DFT results

stannite-type Cu₂CdSnSe₄, +3% uniaxial deformation along [110] by PET-MAD-S 1.6+D3(BJ) (machine-learned potential) => strain-induced change in total energy 3.702 meV/atom, longitudinal stress in uniaxial tension (+) or compression (−) 1.652 GPa
wurtzite ZnS (P63mc), -1.6% biaxial strain in the (0001) plane by PET-OMat-S (machine-learned potential) => strain-induced change in total energy 4.840 meV/atom, average in-plane stress (tensile positive) -2.379 GPa
Co₂Ni₂Al₃ (R3̄m), +2.4% biaxial (0001) strain at constant perpendicular cell length by MEAM (force field) => strain-induced change in total energy 13.13 meV/atom, average in-plane stress (tensile positive) 6.419 GPa
WSeTe, two-dimensional (2D) nanosheet, in-plane uniaxial ε = +2%, ⊥ shortest lattice translation by Stillinger-Weber (force field) => strain-induced change in total energy 4.264 meV/atom, uniaxial stress (tension positive) 2.010 N/m